| Crystal | Symmetry | Case | Theory | Remark | Result |
|---|---|---|---|---|---|
| O at the Cu/TiN coincidence phase boundary with (111) planes facing each other and N-terminated TiN | - | site of lowest segregation energy, one solute atom per 0.66 nm², near-coincidence match of 4:3 surface cells, in-plane rotation 30°, misfit accommodated by straining TiN -2.4% and -2.4% | r2SCAN | an idealized interface, with no sites tried inside the TiN | distance from the O solute to the nearest Cu atom 1.91 Å; Bader charge of the O solute -1.04 e; V_Vor(O solute) 10.4 Å^3 |
| rutile polymorph of TiO2 | - | (100) film clamped to the lattice of RuO2, space group Pnn2, the ideal rutile cell's axes, single domain at 0 K and fixed strain | PBEsol | the same calculation in r2SCAN+rVV10 missed its lab check; the cell is polar, so this may be a frozen ferroelectric's response; undoped rutile TiO2 comes out much too soft | through-thickness large-signal dielectric constant κ for a ±1 MV/cm field swing 105; out-of-plane ΔP at 1 MV/cm 9.22 μC/cm2; out-of-plane energy storage density at 1 MV/cm 4.65 J/cm³ |
| PhSH adsorbed on bare α-MoO3(010) | - | intact molecule, surface coverage 0.77 nm^-2 | HSE06-D3//r2SCAN+rVV10 | not checked against measurements; the gap nearly closes, so it's sensitive to the cell and method | adsorption energy (negative if bound) -0.49 eV |
| clean AlN(10-10) surface | - | F atom (bonded to W, and to Al of the surface; one of 3 alike) of intact adsorbed WF6, 1.08 nm⁻² coverage | r2SCAN on r2SCAN+rVV10 geometries | partly dissociated, with a bond stretched by over 18%; at best metastable, as a reacted form is lower | F Bader charge (ground state) -0.81 e; difference between the highest and lowest initial-state F 1s shifts of like atoms 0.19 eV |
| dissociative electron capture by gaseous FeCl2 to give FeCl⁻ and atomic chlorine | - | - | ωB97M-V//ωB97X-D3(BJ) | not checked against measurements | thermochemical reaction threshold ΔE(0 K) 3.05 eV |
| clean molybdenum (110) surface | - | reaction Ru(EtCp)(dmpd) → Ru(dmpd)* + EtCp* (Ru(EtCp)(dmpd) = (2,4-dimethylpentadienyl)(ethylcyclopentadienyl)ruthenium), in-plane cell area 1.12 nm² | optB88-vdW//r2SCAN+rVV10 | r2SCAN+rVV10 missed its lab check on barriers; a higher saddle may lie on the way; crowded by its periodic images; the adsorbed molecule has a nearly broken bond | transition-state energy relative to the adsorbed state 1.80 eV |
| RP-structured Sr5Ti4O13 | - | (001) film clamped to the lattice of SrMoO3, space group Cmc21, the ideal Ruddlesden-Popper cell's axes a ≤ b, single domain at 0 K and fixed strain | LDA | the same calculation in r2SCAN+rVV10 missed its lab check; the cell is polar, so this may be a frozen ferroelectric's response | through-thickness large-signal dielectric constant κ for a ±1 MV/cm field swing 34.5; out-of-plane ΔP at 1 MV/cm 2.96 μC/cm2; out-of-plane energy storage density at 1 MV/cm 1.48 J/cm³ |
| overlayer of SiF on Si-terminated MnP-type RhSi(011) (axes b < a < c) | - | slab cell with a surface area of 1.58 nm² | rev-vdW-DF2 | - | Φ at 7.6 adsorbates per nm² 6.04 eV; mean Bader charge per adsorbate at 7.6 per nm² 0.23 e; Φ at 10.1 adsorbates per nm² 6.12 eV; mean Bader charge per adsorbate at 10.1 per nm² 0.18 e |
| a parallel bilayer of InSe sliding from AbbA BccB to AbbA CaaC stacking | - | at +1% biaxial strain, sites lettered from the bottom, anions in capitals | rev-vdW-DF2 | not checked against measurements; sensitive to the choice of valence shells | binding energy between the layers 15.86 meV/Å^2; sliding energy barrier 21.18 meV per unit cell; sliding energy barrier per unit area 1.473 meV/Å^2; maximum interlayer shear stress 316 MPa |
| N on C's site with added H near the interface of SiO2 on 4H-SiC(11-20) | - | Δz = 2.4 Å into 4H-SiC from interface 1 | HISS | one site in one model; not checked against measurements | binding energy with respect to atomic H (positive = exothermic binding), q = +1 → +1 1.61 eV |
| amorphous indium-zinc oxide (1:2 In:Zn) | - | O atom (of a hydroxyl; neighbours Zn at 2.04 Å (which has 4 O), In at 2.17 Å (6 O), In at 2.24 Å (5 O); H at 0.979 Å; 0.98 Å from the defect) at interstitial H (charge +1; as a hydroxyl; nearest metals Zn at 2.5 Å, In at 2.5 Å, In at 2.7 Å, In at 2.7 Å and In at 2.8 Å) | r2SCAN | not checked against measurements; a learned potential made the glass; without the cell's charged background, about 0.2 eV higher per unit of positive charge; with the core hole its sign may differ | O 1s binding energy shift without final-state effects, relative to the O average in the defect-free film 0.94 eV; defect-induced initial-state shift in the O 1s binding energy of the same atom 1.34 eV |
| BN | F-43m | B self-interstitial, q = +2, S = 1/2, approximately C_3v symmetry | DD-PBE0 on HSE06 geometries | this charge is never the stable one | total spin population on the B atoms 0.74 electrons; total spin population on the N atoms 0.26 electrons |
| SiC | P63mc | N on C's site at the stacking fault (4,1) on (0001), 4H polytype, Zhdanov numbers counted towards the Si face, charge +1, relative to its hexagonal site in the bulk on the polar fault's lower-energy side | r2SCAN (VASP) | not checked against measurements; uncertain by about 0.005 eV from the potential step across the fault | site energy E_site in cubic (ABC) stacking at a distance of 0.3 Å from the central plane of the fault in the anion-face direction 0.093 eV; site energy at 2.2 Å from the fault center toward the cation face (cubic stacking) 0.173 eV; site energy E_site in cubic (ABC) stacking at a distance of 2.8 Å from the central plane of the fault in the anion-face direction 0.037 eV; segregation energy in a hexagonally stacked layer 4.7 Å from the fault centre towards the cation face 0.147 eV; site energy at 9.8 Å from the fault center toward the cation face (cubic stacking) 0.121 eV |
| Mn-doped monoclinic HfO2 (P21/c) with Mn on 3.12% of cation sites and charge-compensating vacancies on 1.56% of O sites | - | fully relaxed, single Hf31MnO63 SQS | LDA | not checked against measurements | short lattice constant of the pseudocubic cell 5.057 Å; intermediate pseudocubic lattice constant 5.131 Å; length of the longest pseudocubic cell edge 5.224 Å |
| Cr solute at the (10-12)[1-210] symmetrical tilt grain boundary in hcp Ru | - | 0.69 nm² per solute atom | PBEsol | only its sign in r2SCAN was checked against measurements | change in Griffith work of interfacial separation per solute atom (Rice-Wang, negative if embrittling), solute kept at the site where cleavage finds it 0.61 eV |
| Ce-doped tetragonal Hf0.5Zr0.5O2 (P42/nmc) with 6.25% of the cation sites substituted | - | film constrained in plane to the (111) net of the polar phase, biaxially strained by -1%, own lowest-energy orientation, alloy modeled by one Hf15Zr15Ce2O64 SQS | r2SCAN+rVV10 | - | mean Bader charge on Ce atoms 2.42 e; mean Bader charge on Hf atoms 2.74 e; mean Bader charge on Zr atoms 2.70 e; mean Bader charge on O atoms -1.35 e |
| aqueous cleavage of the Si-O bond of Si(OSiH3)2(CH3)-OSiH3 (a cluster model of a low-k organosilicate) by H2O2 (keeping its O-O bond) | - | associative attack at 1 molar etchant, with 3 more water molecules included explicitly | ωB97M-V/SMD//B3LYP-D4 | this method missed its lab check | effective activation Gibbs energy at 25 °C (maximum rise above the lowest preceding minimum, reactants included) 110.8 kJ/mol; log10(k_Eyring/s⁻¹) per bond at 25 °C with 1 mol/L etchant -6.6; dilute-limit log k at 25 °C (k = second-order Eyring rate constant per bond in M⁻¹ s⁻¹) -6.6 |
| tetragonal (P42/nmc) Hf0.5Zr0.5O2 co-doped with Gd on 12.5% and Si on 6.25% of the cation sites, with compensating vacancies on 3.12% of the O sites | - | fully relaxed, single Hf13Zr13Gd4Si2O62 SQS | r2SCAN+rVV10 | not checked against measurements; the tetragonal cell is distorted, and is tetragonal only on average | short lattice constant of the pseudocubic cell 5.083 Å; intermediate pseudocubic lattice constant 5.132 Å; length of the longest pseudocubic cell edge 5.152 Å |
| the gas-phase ion-pair formation e⁻ + W(CO)3(NH3) → W(CO)2(NH3)⁻ + CO⁺ + e⁻ | - | - | PBE0-D3(BJ)//ωB97X-D3(BJ) | not checked against measurements | thermochemical reaction threshold ΔE(0 K) 16.23 eV |
| atomic H adsorbed on Al/Sc-terminated Al3Sc(111) precovered with 16.4 Al per nm² | - | slab cell with a surface area of 1.16 nm² | rev-vdW-DF2 | the surface itself rearranges | nearest surface Al distance from adsorbate H 1.60 Å |
| amorphous Al2O3 with 7.2 OH per nm² | - | reaction O-H* + HfCl4 → O-HfCl3* + HCl, 1.11 nm² cell | optB88-vdW//r2SCAN+rVV10 | r2SCAN+rVV10 missed its lab check on barriers; includes a surface proton's move; one patch of a glass that a learned potential made; other bonds change too; the saddle may be that of another motion; the slab has a lower form | transition-state energy relative to the adsorbed state 0.85 eV |
| hydroxylated hexagonal La2O3(0001) surface at a coverage of 10.0 OH nm⁻² | - | O atom (in ClMoO2; bonded to Mo) of the adsorbed product of the step O-H* + MoO2Cl2 → O-MoO2Cl* + HCl, 0.83 nm⁻² coverage | r2SCAN+rVV10 | one of several forms of this termination; the surface is metastable, as it has a lower form; the product may have lower forms | bonded O–Mo distance 1.70 Å; z coordinate relative to the highest non-hydrogen atom of the slab without adsorbate 2.0 Å |
| amorphous indium gallium zinc oxide with an atomic ratio of In:Ga:Zn = 2:1:2 | - | O atom (bonded to 2 In and 2 Ga; 3.59 Å from the defect) at interstitial H (charge -1; as H on metal; nearest metals Ga at 1.7 Å, Ga at 1.8 Å, In at 2.7 Å, Zn at 3.0 Å and Ga at 3.3 Å) | r2SCAN | not checked against measurements; a learned potential made the glass; usually not the lowest form at this charge; without the cell's charged background, about 0.2 eV higher per unit of positive charge; with the core hole its sign may differ | O 1s binding energy shift without final-state effects, relative to the O average in the defect-free film 0.25 eV; defect-induced initial-state shift in the O 1s binding energy of the same atom 0.14 eV |
| isolated As⁰–Pb⁰ atom pair | - | head-on impact, CM-frame energies, lowest electronic state obtained | scalar-relativistic CCSD(T) | not checked against measurements; lacks spin-orbit coupling, which matters here | closest-approach distance at 1 eV 1.939 Å; closest-approach distance at 3 eV 1.851 Å; closest-approach distance at 10 eV 1.674 Å; closest-approach distance at 30 eV 1.452 Å; closest-approach distance at 100 eV 1.181 Å |
| AsH3 adsorbed on α-cristobalite SiO2(101) with 4.9 single silanols per nm² | - | coverage 0.61 per nm², intact | ωB97M-V//r2SCAN+rVV10 | the same calculation in r2SCAN+rVV10 missed its lab check | adsorption energy (negative if bound) -0.30 eV |
| conversion of gaseous Ta((CH3)3CN)(N(CH3)2)3 and H2O into gaseous Ta((CH3)3CNH)(N(CH3)2)3(OH) via addition | - | - | r2SCAN-D4//ωB97X-D3(BJ) | not checked against measurements | activation enthalpy ΔH‡ at 298 K for the singlet pathway from isolated reactants -3.9 kJ/mol |
| wurtzite ZnO co-doped with Li (4.17% of cation sites) and Al (4.17% of cation sites) | - | fully relaxed, single Zn44Li2Al2O48 SQS | r2SCAN+rVV10 | not checked against measurements | longitudinal wave velocity along the c axis at constant electric displacement 6.51 km/s |
| Cu2O(100) with 5.6 bridging OH/nm² (model of native copper oxide) | - | reaction Mo(CO)6 → Mo(CO)5* + CO, in-plane cell area 1.43 nm² | HSE06-D3(BJ)//r2SCAN+rVV10 | not checked against measurements | reaction energy from the separated reactants to the adsorbed products 0.09 eV; net reaction energy with reactants and products at infinite separation -0.02 eV; energy required to desorb the gaseous product -0.11 eV |
| adsorbed XeF2 on β-Si3N4(0001) with surface densities of 6.0 nm⁻² NH2 and 6.0 nm⁻² NH | - | coverage 0.67 per nm², reacted: split into Xe (unbound), F (unbound) and F (on Si), 2 Xe-F bonds opened | r2SCAN+rVV10 | - | minimum F-Si distance between adsorbate F and surface Si 1.64 Å; min. d(H···F), H-bond with surface N-H as the donor 1.69 Å |
| a free-standing (101) film of 8 cation layers cut from polar orthorhombic (Pca21) ZrO2 | - | polar axis c, 1×2 cell, with 3 × (OH⁻ added on the positive face and H⁺ added on the negative face) per 74 Å² cell | r2SCAN on r2SCAN+rVV10 geometries | not checked against measurements | bulk energy of the parent phase with respect to monoclinic P21/c bulk 50.0 meV per cation |
| Si(100)-(2×1), with one H on each dimer atom | - | etch step (*Si)2(*SiH)SiF + HCl(g) → (*Si)(*SiH)SiClF + *SiH (HCl breaking the Si-Si back bond), 1.18 nm² cell | ωB97M-V//r2SCAN+rVV10 | not checked against measurements | adsorption energy before reaction (negative if bound) -0.29 eV; energy of reaction, separated reactants to product -0.51 eV |
| B-Ta2O5 | - | Cl interstitial, chemical potentials referenced to the elemental phases | rev-vdW-DF2 with HSE06 band edges | a lower state may be missing; not checked against measurements | formation energy (E_F = E_g/2) 2.90 eV; most stable charge state with the Fermi level at midgap 1 e |